## a-InGaZnO4 cooled at a rate of 270 × 10¹² K/s, O atom (bonded to 2 Ga and 1 Zn; 2.31 Å from the defect) at interstitial H (charge +1; as a hydroxyl; nearest metals In at 2.5 Å, Zn at 2.5 Å, Zn at 2.7 Å, Zn at 2.7 Å and In at 2.7 Å)
LAK on r2SCAN geometries results
remark: such values missed their lab check; a learned potential made the glass
¹⁷O QCC (C_Q): 4.81 MHz